According to rev-vdW-DF2, Sb in place of one Ru atom 4.3 Å below the Al-terminated RuAl(100) surface has a Sb height above the topmost atoms of the clean surface of -4.28 Å, a Sb off-centering distance of 0.02 Å, a d_min(Sb–Al) of 2.79 Å, a d_min(Sb–Ru) of 2.89 Å, an atoms-in-molecules (AIM) charge of antimony of -0.58 e and a Δr_max (host atoms) of 0.25 Å.

At the rev-vdW-DF2 level, one Sb atom replacing one Si atom 3.1 Å under the Si-terminated (011) face of PtSi (cell edges b₀ < a₀ < c₀) shows a Sb height above the topmost atoms of the clean surface of -2.88 Å, a Sb off-centering distance of 0.17 Å, a d_min(Sb–Pt) of 2.60 Å, a d_min(Sb–Si) of 3.03 Å, an atoms-in-molecules (AIM) charge of antimony of 0.84 e and a Δr_max (host atoms) of 0.38 Å.